HSE06 on r2SCAN geometries predicts that an O atom (bonded to 3 In and 1 Zn; 2.63 Å from the defect) at interstitial H (charge -1; as H on metal; nearest metals In at 1.9 Å, In at 1.9 Å, Zn at 2.9 Å, Ga at 3.1 Å and Zn at 3.7 Å) in amorphous InGaZnO4 cooled from the melt at 270 K/ps (remark: such values missed their lab check; a learned potential made the glass; usually not the lowest form at this charge) has a ¹⁷O C_Q of -1.89 MHz.